compound	space group	system	theory	remark	result
monoclinic barium titanium sulfide Ba2TiS4	P21/m	V_S center, Wyckoff 4f, x = -0.01, y = 0.01, z = 0.72	r2SCAN+rVV10 with HSE06 band edges	further charges may be stable	unpaired electrons (charge +2) 0.00; unpaired electrons (charge +1) 1; unpaired electrons (charge 0) 0.00
rhombohedral potassium scandium oxide KScO2	R-3m	Mg_Sc center	r2SCAN with HSE06 band edges	further charges may be stable	unpaired electrons (charge 0) 1; unpaired electrons (charge -1) 0.00
orthorhombic lithium magnesium bromide Li2MgBr4	Cmmm	Cu_Mg center	r2SCAN with HSE06 band edges	-	unpaired electrons (charge +1) 2; unpaired electrons (charge 0) 1; unpaired electrons (charge -1) 0.00; unpaired electrons (charge -3) 0.00
K2HfH6	P-62m	Ba on K's site	r2SCAN with HSE06 band edges	further charges may be stable	unpaired electrons (charge +1) 0.00; unpaired electrons (charge 0) 1
triclinic hafnium titanium oxide HfTi3O8	P-1	Ti_i center	r2SCAN with HSE06 band edges	further charges may be stable	unpaired electrons (charge +4) 0.00; unpaired electrons (charge +3) 1; unpaired electrons (charge +2) 0.00
lithiowodginite (LiTa3O8)	-	Li_Ta center, Wyck. 8f, x/a = 0.24, y/b = 0.09, z/c = 0.75	r2SCAN with HSE06 band edges	-	unpaired electrons (charge +3) 1; unpaired electrons (charge +2) 0.00; unpaired electrons (charge +1) 1; unpaired electrons (charge -1) 1; unpaired electrons (charge -2) 0.00; unpaired electrons (charge -4) 0.00
ZnInGaO4	R3m	Li on In's site	r2SCAN with HSE06 band edges	-	unpaired electrons (charge +1) 1; unpaired electrons (charge 0) 0.00; unpaired electrons (charge -1) 1; unpaired electrons (charge -2) 0.00
Ga2GeSe	I-42d	Ge on Se's site	r2SCAN with HSE06 band edges	further charges may be stable	unpaired electrons (charge 0) 0.00; unpaired electrons (charge -1) 1; unpaired electrons (charge -2) 0.00
trigonal magnesium zinc oxide Mg2ZnO3	P-3m1	Mg_i center	r2SCAN with HSE06 band edges	further charges may be stable	unpaired electrons (charge +2) 0.00; unpaired electrons (charge +1) 1
monoclinic silver magnesium indium selenide AgMg2InSe4	Cm	Li_Mg center, 2a site at (0.23, 0, 0.58)	r2SCAN+rVV10 with HSE06 band edges	-	unpaired electrons (charge 0) 1; unpaired electrons (charge -1) 0.00
BaSr2MgSi2O8	P-3m1	K on Ba's site	r2SCAN with HSE06 band edges	further charges may be stable	unpaired electrons (charge 0) 1; unpaired electrons (charge -1) 0.00
monoclinic barium arsenide BaAs2	Pc	Sn_As center, 2a site at (0.9, 0.35, 0.71)	r2SCAN+rVV10 with HSE06 band edges	-	unpaired electrons (charge 0) 1; unpaired electrons (charge -1) 0.00
MgZn3S4	I-42m	Li on Zn's site, site 4d at 0 0.5 0.25	r2SCAN with HSE06 band edges	further charges may be stable	unpaired electrons (charge 0) 1; unpaired electrons (charge -1) 0.00
monoclinic calcium bismuth oxide CaBi2O4	C2/c	Sn_Bi center, Wyck. 8f, x/a = 0.08, y/b = 0.26, z/c = 0.99	r2SCAN with HSE06 band edges	-	unpaired electrons (charge +1) 0.00; unpaired electrons (charge 0) 1; unpaired electrons (charge -1) 0.00
zircon-type scandium phosphate	I41/amd	N_O center	r2SCAN with HSE06 band edges	-	unpaired electrons (charge +1) 2; unpaired electrons (charge 0) 1; unpaired electrons (charge -1) 0.00
orthorhombic Cu2HgSiSe2S2	Fmm2	Eu_Hg center	r2SCAN with HSE06 band edges	further charges may be stable	unpaired electrons (charge 0) 7
tetragonal Al2SiTe	I-42d	Ti_Al center	r2SCAN+rVV10 with HSE06 band edges	-	unpaired electrons (charge +1) 0.00; unpaired electrons (charge 0) 1; unpaired electrons (charge -1) 2
hexagonal monosodium phosphoramidate (NaPO3NH3)	P63	V_Na center	r2SCAN with HSE06 band edges	further charges may be stable	unpaired electrons (charge 0) 1; unpaired electrons (charge -1) 0.00
monoclinic K2(OH)Br	P21/m	O_i center	r2SCAN with HSE06 band edges	-	unpaired electrons (charge +1) 1; unpaired electrons (charge 0) 0.00; unpaired electrons (charge -1) 1; unpaired electrons (charge -2) 0.00
minrecordite (CaZn(CO3)2)	-	V_Zn center	r2SCAN with HSE06 band edges	further charges may be stable	unpaired electrons (charge -1) 1; unpaired electrons (charge -2) 0.00
cubic copper tin tungsten selenide Cu6SnWSe8	F-43m	Sb_Sn center	r2SCAN with HSE06 band edges	further charges may be stable	unpaired electrons (charge 0) 1
monoclinic AgAlGe2O6	C2/c	Ge_i center	r2SCAN with HSE06 band edges	further charges may be stable	unpaired electrons (charge +2) 0.00; unpaired electrons (charge +1) 1; unpaired electrons (charge 0) 2
tetragonal BaSi2P2	P42mc	V_Si center, crystallographic site 4e, x/a = 0.17, y/b = 0.5, z/c = 0.61	r2SCAN with HSE06 band edges	further charges may be stable	unpaired electrons (charge +2) 0.00; unpaired electrons (charge +1) 1; unpaired electrons (charge 0) 0.00; unpaired electrons (charge -2) 0.00
orthorhombic barium scandium telluride BaSc2Te4	Pnma	V_Sc center, direct coordinates 0.06 0.25 0.39, Wyckoff symbol 4c	r2SCAN+rVV10 with HSE06 band edges	further charges may be stable	unpaired electrons (charge +1) 0.00; unpaired electrons (charge -1) 0.00; unpaired electrons (charge -2) 1; unpaired electrons (charge -3) 0.00